DFT results

otherwise H-terminated Si(110), reaction C2H4(g) → C2H4* (addition to dangling bonds; one C atom bonds to each site) at two top atoms that face each other across a trough (bare Si and bare Si), surface cell area 1.25 nm² by r²SCAN+rVV10 (remark: the saddle may be that of another motion) -> TS bond distance C-Si, shorter of the two bonds formed in the reaction 1.92 Å, TS bond distance C-Si, longer of the two bonds formed in the reaction 3.45 Å, lower bound on ν‡ (imaginary mode, absolute value) 197 cm-1